Calculated properties

Crystal; Symmetry; Functional; Result
Mg₃Rh₅P₂; P4/mbm, no. 127; DFT (r2SCAN); "Rh 4d electron count per atom (filled states) 8.5; band center ε_4d − EF of occupied Rh states -3.01 eV; P 3p electron count per atom (filled states) 3.5; band center ε_3p − EF of occupied P states -6.06 eV"
HfZr₂Ni₃PdAs₄; Pm, no. 6; DFT (r2SCAN); "Pd 4d electron count per atom (filled states) 9.2; band center ε_4d − EF of occupied Pd states -3.81 eV; As 4s electron count per atom (filled states) 1.5; band center ε_4s − EF of occupied As states -12.26 eV; As 4p electron count per atom (filled states) 3.8; band center ε_4p − EF of occupied As states -4.39 eV"
ScTi₂P; Cmcm, no. 63; DFT (r2SCAN); "Sc 3d electron count per atom (filled states) 1.9; band center ε_3d − EF of occupied Sc states -1.37 eV; Ti 3d electron count per atom (filled states) 3.0; band center ε_3d − EF of occupied Ti states -1.32 eV; P 3p electron count per atom (filled states) 3.9; band center ε_3p − EF of occupied P states -4.08 eV"
SrC8; Fddd; DFT (r2SCAN); "C 2p electron count per atom (filled states) 3.0; band center ε_2p − EF of occupied C states -7.84 eV"
HfAgAuZn; F-43m, no. 216; DFT (r2SCAN); "Hf 5d electron count per atom (filled states) 3.6; band center ε_5d − EF of occupied Hf states -2.42 eV; Ag 4d electron count per atom (filled states) 9.8; band center ε_4d − EF of occupied Ag states -4.96 eV; Au 5d electron count per atom (filled states) 9.5; band center ε_5d − EF of occupied Au states -5.27 eV"
KAgF₃; Pnma, no. 62; DFT (r2SCAN); "K 3p electron count per atom (filled states) 6.0; occupied K 3p band center relative to the valence band maximum -11.85 eV; Ag 4d electron count per atom (filled states) 9.3; occupied Ag 4d band center relative to the valence band maximum -2.99 eV; F 2p electron count per atom (filled states) 5.7; occupied F 2p band center relative to the valence band maximum -3.65 eV"
ordered NiTe₀.₅Se₀.₅; Cm, no. 8; DFT (r2SCAN); "Ni 3d electron count per atom (filled states) 8.8; band center ε_3d − EF of occupied Ni states -2.01 eV; Te 5s electron count per atom (filled states) 1.8; band center ε_5s − EF of occupied Te states -11.99 eV; Te 5p electron count per atom (filled states) 4.2; band center ε_5p − EF of occupied Te states -3.75 eV"
TaFeRuZn; F-43m; DFT (r2SCAN); "Zn 3d electron count per atom (filled states) 9.9; band center ε_3d − EF of occupied Zn states -7.15 eV"
TbNi(SO₄)(OH)₃; Pnma, no. 62; r2SCAN+U; "Tb 5d electron count per atom (filled states) 1.1; occupied Tb 5d band center relative to the valence band maximum -4.02 eV; Ni 3d electron count per atom (filled states) 8.2; occupied Ni 3d band center relative to the valence band maximum -2.25 eV; H 1s electron count per atom (filled states) 0.3; occupied H 1s band center relative to the valence band maximum -6.12 eV"
RbCrMoF6; C2/c; r2SCAN+U; "F 2p electron count per atom (filled states) 5.7; occupied F 2p band center relative to the valence band maximum -6.02 eV"
PbAs₂I₈; P-1, no. 2; r2SCAN+rVV10; "Pb 6s electron count per atom (filled states) 2.0; occupied Pb 6s band center relative to the valence band maximum -6.86 eV; Pb 6p electron count per atom (filled states) 1.6; As 4s electron count per atom (filled states) 1.9; occupied As 4s band center relative to the valence band maximum -10.51 eV; As 4p electron count per atom (filled states) 2.8"
Ba2YPtO6; Fm-3m; DFT (r2SCAN); "O 2p electron count per atom (filled states) 5.0; band center ε_2p − EF of occupied O states -2.57 eV"
Fe₂Si; P-62m, no. 189; DFT (r2SCAN); "Fe 3d electron count per atom (filled states) 6.9; band center ε_3d − EF of occupied Fe states -2.89 eV; Si 3p electron count per atom (filled states) 3.1; band center ε_3p − EF of occupied Si states -4.78 eV"
Sr₂GaAlS₅; Cmc2₁, no. 36; DFT (r2SCAN); "Ga 4s electron count per atom (filled states) 0.9; occupied Ga 4s band center relative to the valence band maximum -7.48 eV; Ga 4p electron count per atom (filled states) 1.7; Al 3p electron count per atom (filled states) 1.6; S 3p electron count per atom (filled states) 5.0; occupied S 3p band center relative to the valence band maximum -1.96 eV"
V6WCr; Cmmm; DFT (r2SCAN); "V 3d electron count per atom (filled states) 4.0; band center ε_3d − EF of occupied V states -1.46 eV; W 5d electron count per atom (filled states) 5.2; band center ε_5d − EF of occupied W states -2.22 eV; Cr 3d electron count per atom (filled states) 5.2; band center ε_3d − EF of occupied Cr states -1.75 eV"
Tl₂Ag₂HfSe₄; C2/m, no. 12; r2SCAN+rVV10; "Se 4p electron count per atom (filled states) 4.6; occupied Se 4p band center relative to the valence band maximum -2.85 eV"